First-principles data

Cs2BeS2 in P21/c was studied in r2SCAN+rVV10 shifted to the HSE06 gap, where its refractive index at long wavelengths equals 1.88, its electronic permittivity equals 3.55, its refractive index at 589 nm equals 1.94, its birefringence at long wavelengths equals 0.051, its birefringence at 589 nm equals 0.060 and its Abbe number equals 22.
Within r2SCAN, orthorhombic sodium actinium titanium oxide (NaAcTi2O6) in #44 is found to have an electrons per atom (filled shells, Ac 6d) of 1.1, a band centre from the valence band top (filled shells, Ac 6d) of -2.94 eV, an electrons per atom (filled shells, Ac 5f) of 0.4, a band centre from the valence band top (filled shells, Ac 5f) of -2.29 eV, an electrons per atom (filled shells, Ti 3d) of 1.9 and a band centre from the valence band top (filled shells, Ti 3d) of -3.29 eV.
Within r2SCAN, monoclinic calcium uranium nitride (Ca4UN4) in #12 is found to have an electron mass (along b) of 1.6 m_e, an electron mass (at 13° from the normal to the bc plane) of 2.6 m_e and an electron mass (at 13° from c) of 5.7 m_e.
Within r2SCAN+rVV10, Y4AuTeSe2 in P2/m is found to have an elastic constant (C11) of 111 GPa, an elastic constant (C12) of 39.6 GPa, an elastic constant (C13) of 58.4 GPa, an elastic constant (C22) of 122 GPa, an elastic constant (C23) of 59.5 GPa and an elastic constant (C33) of 104 GPa.
monoclinic nickel vanadium oxide (Ni2V4O9) in #9 was studied in r2SCAN+U, where its bulk over shear modulus equals 2.38, its longitudinal sound speed equals 7.95 km/s, its transverse sound speed equals 4.12 km/s, its mean sound speed equals 4.62 km/s, its Debye temperature equals 641 K and its minimum lattice thermal conductivity equals 2.0 W/(m K).
Within r2SCAN, SrPt2 in Fd-3m is found to have a nearest neighbours (Pt–Pt) of 2.77 Å and a nearest neighbours (Sr–Pt) of 3.24 Å.
Within HSE06, monoclinic copper cadmium bromide (Cu2Cd3Br8) in #12 is found to have a calculated band gap of 2.90 eV.
monoclinic intermetallic La3CuIn3 in #12 was studied in r2SCAN, where its electrons per atom (filled shells, La 5d) equals 2.0, its band centre from the Fermi level (filled shells, La 5d) equals -1.56 eV, its electrons per atom (filled shells, La 4f) equals 0.1, its band centre from the Fermi level (filled shells, La 4f) equals -0.95 eV, its electrons per atom (filled shells, Cu 3d) equals 9.7 and its band centre from the Fermi level (filled shells, Cu 3d) equals -2.71 eV.